Simulation summary

Within r²SCAN, for the best-conducting or the mean polarisation, Ni8AlSi2 (Immm) (remark: above a zero of ε1 at 3.28 eV that is too damped to count) is found to have a lowest plasmon energy ħω_p (highest-conductivity or averaged polarization) of 18.86 eV.
Within r²SCAN, for the best-conducting or the mean polarisation, Ti5VC3 (C2/m) (remark: above a zero of ε1 at 1.07 eV that is too damped to count) is found to have a lowest plasmon energy ħω_p (highest-conductivity or averaged polarization) of 16.74 eV.